First-principles data

At the HSE06 level, orthorhombic HgGdCsSe₃ [Cmcm] shows a spin moment at the Gd site of 7.01 μB.